(11-20)-oriented MgZrO<sub>3</sub> surface in R3c, 5.3 Å thick film / HSE06@PBE / calculated energy band gap: 5.7 eV
(001)-oriented Hf<sub>2</sub>TaC<sub>3</sub> surface in I4/mmm, 20.4 Å thick film / DFT (PBE) / calculated energy band gap: 0.0 eV
PdPtGeSi in Pmn21 / WC / calculated energy band gap: 0.0 eV
LiNbO3-type LiTaO<sub>3</sub> / HSE06 hybrid DFT / calculated energy band gap: 5.3 eV; vs measured: band gap = 4.6 eV